Simulation summary

SrHg3Ti4O12 (#146)
functional: HSEsol
calculated band gap: 3.3 eV

MgAlSiP3 (C222)
functional: GW (G0W0@r²SCAN)
calculated band gap: 2.3 eV

Mg3ZnTi4O12 (#146)
functional: HSE06
calculated band gap: 5.0 eV

lithium metathiogermanate (#169)
functional: HSE06
calculated band gap: 3.1 eV

GaAl4Sb5 (#160)
functional: HSE06
calculated band gap: 1.4 eV
experiment: Al0.8Ga0.2Sb (alloy, F-43m): band gap = 1.49 eV (300 K, cast ingot, p-type 8.6e17 to 2.8e18 cm-3, optical)

BiNOF6 (#146)
functional: HSE06
calculated band gap: 4.6 eV

Sc2Ti2O7 (#12)
functional: HSE06
calculated band gap: 4.0 eV

Ba2Al6SnTe12 (#85)
functional: r2SCAN
calculated band gap: 1.4 eV

LiCdAl3Sb4 (#111)
functional: HSE06
calculated band gap: 1.3 eV

CaCeN2 (I41/amd)
functional: HSE06
calculated band gap: 2.1 eV

metaboric acid (#1)
functional: r²SCANh
calculated band gap: 8.5 eV

tellurium dioxide (#46)
functional: HSE06
calculated band gap: 4.0 eV
experiment: TeO2 (amorphous): optical gap = 3.37 eV

BeSnSb2 (#122)
functional: HSE06
calculated band gap: 0.6 eV

La3Bi5Tc8O40 (#1)
functional: r²SCANh
calculated band gap: 2.9 eV

NaCl-type magnesium telluride
functional: r²SCANh
calculated band gap: 1.4 eV
experiment: MgTe (zincblende, F-43m): band gap = 3.4 eV (direct, low temperature)

Dy2MgTiO6 (#160)
functional: HSE06
remark: 4f levels left out
calculated band gap: 1.1 eV

cubic zinc indium sulfide (#227)
functional: HSE06
calculated band gap: 2.4 eV
experiment: band gap = 2.4 eV (spinel, 80 K, photoluminescence and resonant Raman)

MgZnNBr (#33)
functional: TASK
calculated band gap: 4.0 eV

Cs4ZnSnBi2Te2 (#49)
functional: HSE06
calculated band gap: 1.1 eV

HfTa11C6 (#164)
functional: r2SCAN
calculated band gap: 0.0 eV

LaSiN2F (C2221)
functional: r²SCANh
calculated band gap: 2.0 eV

Cs2CdSiO4 (#29)
functional: r²SCAN+rVV10
calculated band gap: 3.6 eV

(SOF3)(BF4) (#160)
functional: HSE06+D3
calculated band gap: 7.3 eV

Sr3LaTiNb3O12 (#166)
functional: r2SCAN
calculated band gap: 0.0 eV

Li2BiSbSeS3 (R3m)
functional: HSE06
calculated band gap: 1.6 eV

Rb2Te2 (#55)
functional: HSE06
calculated band gap: 0.9 eV

Sr2AgHg2(AsO4)3 (I41/acd)
functional: HSE06
calculated band gap: 2.6 eV

Sc2WN4 (#227)
functional: r2SCAN
calculated band gap: 1.2 eV

NaScTi2O6 (R-3)
functional: PBE0
calculated band gap: 6.2 eV

CsSnBi (Pnma)
functional: HSE06
calculated band gap: 1.6 eV

NaSrCl4 (#141)
functional: r2SCAN
calculated band gap: 0.0 eV

Be3CoS4 (P3m1)
functional: HSE06
calculated band gap: 2.3 eV